First-principles data

* short-circuited IrO2(100)/Hf0.5Zr0.5O2(001)/IrO2(100) capacitor with a polar Pca2_1 film and O-terminated electrodes, 8 cation planes thick, ordered alloy, rutile IrO2 strained to fit the film, abrupt single-domain model, polarization counted from cubic fluorite, with 1/2 O removed and 1/2 F added for each outermost cation at its top interface, polarized toward the top interface, planes counted from the interface that the polarization points away from: r²SCAN+rVV10 (remark: not checked against measurements; an electrode reconstructed; the film became distorted at an interface) Bader charge averaged over the cations in cation plane 1 2.65 e, Bader charge averaged over the cations in cation plane 2 2.67 e, Bader charge averaged over the cations in cation plane 3 2.67 e, Bader charge averaged over the cations in cation plane 4 2.67 e, Bader charge averaged over the cations in cation plane 5 2.67 e, Bader charge averaged over the cations in cation plane 6 2.67 e